Q: What does HSE06 give for the Ge-vacancy pair (GeLa–VLa) in A-type lanthana (charge -1, spin 1/2, about C1 symmetry, nucleus: La with 7 O at 2.34 to 2.71 Å, 2.71 Å from the atom with the most spin) (remark: this charge is never the stable one; the isotropic part lacks core polarization)?
A: The ¹³⁹La isotropic hyperfine coupling constant is -16.6 MHz and the anisotropic ¹³⁹La hyperfine coupling constant b (A∥ = a + 2b) is 0.64 MHz.

Q: What does DD-PBE0 on HSE06 geometries give for the La-W pair (LaZr–WHf) in ordered Hf0.5Zr0.5O2 [Pc] (polar orthorhombic phase, Hf and Zr in alternate (001) planes, charge 0, spin 1/2, about C1 symmetry, nucleus: La with 8 O at 2.29 to 2.89 Å, part of the defect, 3.74 Å from the atom with the most spin) (remark: hardly checked against measurements for such a metal; the isotropic part lacks core polarization)?
A: The ¹³⁹La isotropic hyperfine coupling constant is -0.51 MHz and the anisotropic ¹³⁹La hyperfine coupling constant b (A∥ = a + 2b) is 0.49 MHz.